Simulation summary

crystal  space group  functional  energy relative to the composition-weighted average of Zr<sub>3</sub>SnO<sub>8</sub> and Hf<sub>3</sub>SnO<sub>8</sub> in their P-43m forms [meV per atom]
Hf<sub>2</sub>O<sub>8</sub>SnZr  P-42m, No. 111  AM05  0.021